DFT results

Task: estimate the r²SCANh result for Ni6Mo2Sb2O17 (space group R32, #155) (remark: the magnetic order is undecided).
Answer: net magnetization 0.0 μ_B/atom

Q: What does r²SCAN+D4 give for AlSiTe3 (space group P-31m, #162)?
A: The net magnetization is 0.0 μ_B/atom.